First-principles data

Task: estimate the PBE result for a Hg(Cd) center (site 2 of 2) in Cd2MgS3 in P6_3mc, no. 186 (1 in 12).
Answer: substitution energy 1.1 eV

Task: estimate the PW91 result for a (110)-oriented surface of SnTi2Zn in Pmmm, no. 47 (11.8 Å film).
Answer: density of states within about 0.2 eV of the Fermi level 1.060 states/eV per atom

Measurements on CdSe (F-43m) find a band gap of 1.7 eV (zincblende, 300 K).
Q: What does HSEsol give for zinc blende cadmium selenide?
A: The calculated smallest direct gap is 1.319 eV.

Task: estimate the MACE-MPA-0+D3(BJ) (machine-learned potential) result for HfO8Sn2Ti in Imm2, no. 44.
Answer: bulk modulus 196 GPa